Calculated properties

MgIn2 in C2/c, (001) surface, 6.9 Å film
functional: r2SCAN+D3(BJ)
work function Φ: 4.00 eV